Q: What does r2SCAN+rVV10 give for Sc(0001) on Ti-ended TiB2(0001) (aluminium diboride structure)?
A: The ideal work of separation is 3.49 J/m², the work of adhesion (capped at twice the metal surface energy) is 3.00 J/m², the contact angle (CA) is 0 ° and the interfacial distance is 2.62 Å.

Task: estimate the r2SCAN+rVV10 result for P63/mmc Ti2AlC(0001) on P-4m2 CdZnTe2(100) [zincblende (110)] (remark: this method failed a lab check: work of separation).
Answer: ideal work of separation 2.31 J/m²

Q: What does r2SCAN+rVV10 give for Cmcm CaTi2O4(001) on top of R-3m CuInO2(01-12) (remark: this method failed a lab check: work of separation)?
A: The ideal work of separation is 1.48 J/m².

Task: estimate the r2SCAN+rVV10 result for TiN(001) on HfO2(100) (polar orthorhombic hafnia structure) (remark: this method failed a lab check: a work of adhesion's change between two substrates).
Answer: ideal work of separation 1.86 J/m², work of adhesion (capped at twice the metal surface energy) 1.86 J/m² and contact angle (CA) 88 °